DFT results

| formula | system | theory | remark | lattice parameter a [Å] | lattice parameter c [Å] |
|---|---|---|---|---|---|
| layered hexagonal Al0.67Sc0.33N doped with 8.33 cat% B, held flat | clamped to the wurtzite phase's (0001) plane at +1% biaxial strain, one quasi-random Al28Sc16B4N48 cell | PBEsol | not checked against measurements | 3.284 | 4.509 |